Task: estimate the hybrid DFT (HSE06) result for strontium substituting for hafnium paired with indium substituting for hafnium in monoclinic HfO2 (remark: the host may rearrange around In_Hf–Sr_Hf(+2); another spin is within 0.1 eV).
Answer: spin magnetic moment in the +2 charge state 3 Bohr magnetons